Calculated properties

monoclinic YCeK2S4 in P2/m was studied in r²SCAN+rVV10, where its site moments (Ce) equals 0.99 μB. Within r²SCAN+rVV10, orthorhombic ZnRbBr3 in Cmc21 is found to have a nearest neighbours (Zn–Br) of 2.37 Å and a nearest neighbours (Rb–Br) of 3.56 Å. Nb3Ni3Rh2 in Pmmm was studied in r²SCAN, where its nearest neighbours (Ni–Rh) equals 2.63 Å and its nearest neighbours (Nb–Ni) equals 2.64 Å. Within r²SCAN, orthorhombic NiErSi2 in Cmcm is found to have a nearest neighbours (Ni–Si) of 2.24 Å and a nearest neighbours (Er–Si) of 2.98 Å. Within GW (G₀W₀@r²SCAN), trigonal VInSbF6 in P3 is found to have a calculated least direct gap of 3.27 eV, a calculated band gap with spin-orbit coupling of 3.07 eV, a distance between the two spins' valence tops of 1.97 eV, a distance between the two spins' conduction bottoms of 0.06 eV, a quasiparticle weight at valence top of 0.69 and a quasiparticle weight at conduction bottom of 0.80. Li2Pt(OH)6 in P-3 was studied in HSE06, where its calculated band gap equals 4.5 eV. cubic IrMnCrV in F-43m was studied in r²SCAN, where its absorption of a small sphere in water (400 to 700 nm) equals 8.3 μm²/μm³ and its absorption of a small sphere in water (700 to 1350 nm) equals 3.2 μm²/μm³. triclinic C8H18Cl2N6O4Pt in P-1 was studied in r²SCAN+rVV10, where its mean Bader charge (Pt) equals 0.72 e, its mean Bader charge (C) equals 0.97 e, its mean Bader charge (O) equals -1.25 e, its mean Bader charge (N) equals -1.29 e, its mean Bader charge (H) equals 0.29 e and its mean Bader charge (Cl) equals -0.54 e.